Computed values

Crystal	Space group	System	experiment	Method	VBM depth below vacuum [eV]
CdBeS2	Pna2_1, no. 33	(010) surface plane	-	r2SCAN meta-GGA	6.53
YTa3N6	P2_1/m, no. 11	(101) surface plane	-	r2SCAN meta-GGA	5.41
CsGaS3	P2_1/c, no. 14	(110) surface plane	-	r2SCAN meta-GGA	4.65
Sr3Ir2O7	P2/c, no. 13	(100) surface plane	-	r²SCAN+rVV10	2.17
AgPN2	I-42d, no. 122	(100) surface plane	-	r²SCAN+rVV10	5.55
Ba2SiSe4	P21/m	(10-1) surface	-	r²SCAN+rVV10	4.33
MnAs2O6	P-31m, no. 162	(10-12) surface plane	-	r2SCAN meta-GGA	5.71
potassium zirconate	Pnma, no. 62	(011) surface plane	-	r2SCAN meta-GGA	3.74
Sr6P3N	P2_1/c, no. 14	(010) surface plane	-	r2SCAN meta-GGA	2.38
KNaSe	Pnma	(100) surface	-	r²SCAN+rVV10	3.03
olivine-type magnesium thioaluminate	-	(100) surface plane	-	r²SCAN+rVV10	6.65
rock salt gallium(III) nitride	Fm-3m, no. 225	(100) surface plane	GaN (P63mc): ionisation energy 7.5 eV (p-type; sum of electron affinity and band gap)	r2SCAN meta-GGA	4.77
ordered Sr0.8Ca0.2O	I4/m, no. 87	(001) surface plane	-	r2SCAN meta-GGA	3.80
Sr8Ca18HgO27	R-3m, no. 166	(01-12) surface plane	-	r2SCAN meta-GGA	4.02
CuAlO(AsO4)	P2_1/c, no. 14	(10-2) surface plane	-	r2SCAN meta-GGA	6.70
La4Al6O15	C2/c, no. 15	(001) surface plane	-	r2SCAN meta-GGA	7.60
CrCl2F	Immm	(001) surface	-	r²SCAN+U+rVV10	7.61
SrGa2Te2Se2	Cccm, no. 66	(011) surface plane	-	r²SCAN+rVV10	5.91
lithium magnesium borate	C2/c, no. 15	(001) surface plane	-	r2SCAN meta-GGA	6.42
SrLaMgRuO6	Pc, no. 7	(010) surface plane	-	r2SCAN meta-GGA	5.09
TiV2O4	Fd-3m, no. 227	(310) surface plane	-	r²SCAN+U+rVV10	3.76
FeTaTe3	P2_1/m, no. 11	(100) surface plane	-	r²SCAN+rVV10	4.74
chalcopyrite CuGaTe2	I-42d	(110) surface	-	r2SCAN meta-GGA	4.88
Na2SnTeO6	P2_1/c, no. 14	(001) surface plane	-	r2SCAN meta-GGA	5.67
ordered ZnTe0.2S0.8	R3m, no. 160	(11-20) surface plane	-	r²SCAN+rVV10	5.39
AlTeBr	Pnnm	(010) surface	-	r²SCAN+rVV10	6.84
La3LuSe6	Pnnm, no. 58	(010) surface plane	-	r2SCAN meta-GGA	4.22
CuV(PO4)2	P21/m	(010) surface	-	r²SCAN+U+rVV10	7.61
LuAgS2	I4_1/amd, no. 141	(101) surface plane	-	r²SCAN+rVV10	5.03
ZnAlSbTe	R3m, no. 160	(11-20) surface plane	-	r²SCAN+rVV10	5.24
LaGeSe3	P2_1/c, no. 14	(10-2) surface plane	-	r2SCAN meta-GGA	5.36
Bi6MoO12	R-3	(14-50) surface	-	r2SCAN meta-GGA	4.78